Relaxed structures from a DFT study of a free-standing (010) film of 4 cation layers cut from polar orthorhombic (Pca21) ZrO2; polar axis c, with 2 × (O replaced by 2 F) on each face per 27 Å² cell

They can include metastable forms, forms that only their symmetry keeps from distorting, and reference structures, such as a clean host or a free molecule. Many lattices were held, and may come from another functional. Learned potentials proposed many of the starting structures, and made any amorphous part.

A film (8 F, 12 O and 8 Zr atoms), relaxed in r2SCAN+rVV10:
28
Lattice="5.0847 0 0 0 5.2732 0 0 0 24.1" pbc="T T F"
F 2.345 3.667 6.976
F 4.887 4.256 6.976
F 2.686 1.171 7.36
F 0.143 1.478 7.36
Zr 3.825 2.809 8.163
Zr 1.283 5.114 8.163
O 0.511 3.392 9.205
O 3.054 4.53 9.205
O 0.602 0.711 9.858
O 3.145 1.937 9.858
Zr 3.854 0.15 10.859
Zr 1.312 2.499 10.858
O 2.594 3.838 11.885
O 0.051 4.083 11.884
O 2.594 1.201 12.218
O 0.052 1.447 12.218
Zr 3.854 2.786 13.243
Zr 1.312 5.136 13.243
O 0.601 3.348 14.245
O 3.144 4.573 14.245
O 0.512 0.756 14.897
O 3.054 1.893 14.897
Zr 3.827 0.172 15.939
Zr 1.285 2.478 15.939
F 2.69 3.806 16.744
F 0.148 4.117 16.744
F 2.345 1.028 17.124
F 4.888 1.621 17.124
